DFT results

ωB97X-D3(BJ) gives gaseous Te(OEt)2 (name: diethoxotellurium) a Te Hirshfeld charge of 0.31 e and a Hirshfeld charge on each ethoxo ligand of -0.16 e.